DFT results

Compound & Symmetry & Case & Theory & Result \\
\hline
Zn$_2$Cu$_4$Ni$_3$ & C2/m & - & r²SCAN & V/N 11.4 A^3/atom \\
PuICl$_6$ & C2/m & - & r2SCAN+rVV10 & magnitude of the Pu spin magnetic moment with spin-orbit coupling 3.04 μB \\
YFeRh4Ga2 & P4/mmm & - & r²SCAN & lightness (L*) 78; a* value 1; color parameter b* -1; CIELAB chroma C* 1 \\
Rh2PdSn4 & R-3m & - & r²SCAN & V/N 20.4 A^3/atom \\
ZnCo$_4$Fe & Cmmm & - & r²SCAN & Re ε$_r$ at 633 nm wavelength -6.3; imaginary part of the dielectric constant at a wavelength of 633 nm 20 \\
MnCu$_3$LiSe$_4$ & P$\bar{4}$3m & - & r²SCAN & Re ε$_r$ at 633 nm wavelength 4.3; imaginary part of the dielectric constant at a wavelength of 633 nm 1.5 \\
Ru$_3$TiHf$_2$ & P4/mmm & - & r²SCAN & E$_f$ -0.83 eV atom⁻¹ \\
Zn$_5$Sr$_2$Ge$_3$ & P4mm & - & r²SCAN & electron occupation of the 3d subshell per zinc atom 10; barycentre of the filled part of the Zn 3d band referenced to the Fermi energy -7.60 eV; electron occupation of the 4s subshell per germanium atom 1.7; barycentre of the filled part of the Ge 4s band referenced to the Fermi energy -8.76 eV; electron occupation of the 4p subshell per germanium atom 4.0; barycentre of the filled part of the Ge 4p band referenced to the Fermi energy -2.85 eV \\
Pt$_6$PdB$_3$ & P1 & - & r²SCAN & energy width ΔE of the hyperbolic window 0.00 eV; mean imaginary part of the interband dielectric function from 800 to 2500 nm 49 \\
Sr2Fe3Sb(PO4)6 & R3 & 121Sb Mössbauer spectrum & r²SCAN & δ(Sb) relative to InSb 8.99 mm/s; Sb quadrupole coupling constant 0.63 mm/s; Sb-site V$_{zz}$ -1.45 ×10²¹ V/m²; asymmetry parameter η of the Sb EFG tensor 0.00 \\
CaYBiSe4 & P2/m & - & r2SCAN + SOC & VB spin splitting 0.00 meV; valence-band linear Rashba/Dresselhaus spin-splitting coefficient 0.00 eV Å; spin splitting Δ$_{CB}$ 0.00 meV; spin-splitting coefficient α$_{CB}$ 0.00 eV Å \\
InZn$_6$Sr$_{12}$ & Im$\bar{3}$ & - & r²SCAN & bulk modulus B$_0$ 19 GPa \\